Task: estimate the r2SCAN+U result for the magnesium vanadium fluoride MgVF5 (P2_1/c).
Answer: ΔE_f -3.43 eV per atom

Task: estimate the r²SCAN result for the Tm-Co-Ga compound Tm2Co3Ga9 (Cmcm).
Answer: ΔE_f -0.46 eV per atom

Task: estimate the r²SCAN result for BaNiNpS3 (Cmcm).
Answer: ΔE_f -1.83 eV per atom

Task: estimate the r²SCAN result for the Ca-Cu-Zn compound Ca3Cu2Zn4 (C2/m).
Answer: ΔE_f -0.21 eV per atom